Compound	Space group	System	Method	Remark	Electron band mass [m_e]
Mg4Sn3GeAs8	#1	uniaxially strained by +2% along [001], zero transverse strain	DFT (r2SCAN)	-	0.10
Al2TeO6	#162	(11-20) biaxial strain, ε = -1.5%	DFT (LDA)	-	0.36
C3H7PO2	#2	at 1 GPa	HSE06+D3	doubtful	5.97
Hg2Mg2SSe3	#156	-	DFT (r2SCAN)	-	0.09
LaInSe2	#160	-	DFT (PBEsol)	-	1.54
Pb4SSe2Te	#12	-	DFT (PBEsol)	doubtful	0.11
calcium indium sulfide (CaIn2S4)	#160	-	TM	-	0.21
Ga5P2AsSb2	I-4m2	-2% biaxial strain in the (001) plane	DFT (r2SCAN)	-	0.08